formula  case  functional  remark  binding energy (positive if bound) relative to 2 free H atoms (charge 0 before and after) [eV]  binding energy (positive if bound) relative to 2 free H atoms (Fermi level at the VBM of In0.5Ga0.5As) [eV]  binding energy (positive if bound) relative to 2 free H atoms (Fermi level at mid-gap of In0.5Ga0.5As) [eV]  binding energy (positive if bound) relative to 2 free H atoms (Fermi level at the CBM of In0.5Ga0.5As) [eV]
regular As-As bond + 2 H, near the Al$_{2}$O$_{3}$/In$_{0.5}$Ga$_{0.5}$As(001) interface, As-terminated  1.2 Å into the In0.5Ga0.5As from interface 2, the lower As-terminated (001) face of In0.5Ga0.5As against Al2O3  r2SCAN  one site in one model; a lower state of another sort isn't counted; not checked against measurements  5.19  5.19  5.19  5.19